{"compound": "α-ZnP2", "method": "rev-vdW-DF2", "ω_max (no LO–TO splitting) [cm⁻¹]": 460, "zero-point vibrational energy [eV per atom]": 0.047, "vibrational contribution to the molar entropy at 298 K, per mole of formula units [J/(mol K)]": 77.0}